Simulation summary

Task: estimate the vdW-DF-cx result for tetragonal ordered Mg0.6Cd0.4O (I4/mmm, tetragonal) (-1.2% biaxial strain parallel to (100)).
Answer: electron effective mass 0.23 electron masses

Q: What does DFT-PBEsol give for monoclinic ordered Ge1.5Si1.5N4 (C2, monoclinic) (+1.6% biaxial strain parallel to (001))?
A: The electron effective mass is 0.35 electron masses.

Q: What does AM05 give for rhombohedral Y2Sc2InN5 (R3m, rhombohedral)?
A: The electron effective mass is 0.33 electron masses.

Task: estimate the PBE+D3 result for rhombohedral Ba3Mg2HgB3O9F3 (R3, rhombohedral) (remark: doubtful: the cell isn't fully relaxed).
Answer: electron effective mass 0.75 electron masses

Task: estimate the DFT-PBEsol result for monoclinic NaLi2Sc3N3Cl3 (Cm, monoclinic) ((010) biaxial strain, ε∥ = +2.4%, ε⊥ = 0) (remark: doubtful).
Answer: electron effective mass 0.92 electron masses

Q: What does r2SCAN+D3(BJ)-ATM+SOC give for hexagonal ordered In0.25Ga0.25Al0.5N (P-6m2, hexagonal) (at p = 6 GPa)?
A: The electron effective mass is 0.21 electron masses.

Q: What does DFT-PBE give for orthorhombic ordered AlP0.75As0.25 (Amm2, orthorhombic) ((001) biaxial strain, ε∥ = +2%, ε⊥ = 0) (remark: doubtful)?
A: The electron effective mass is 0.31 electron masses.

Q: What does vdW-DF-cx give for orthorhombic ordered Sr0.5Ba0.5HfO3 (Cmmm, orthorhombic) (at the lattice parameters of SrBaTi2O6)?
A: The electron effective mass is 0.41 electron masses.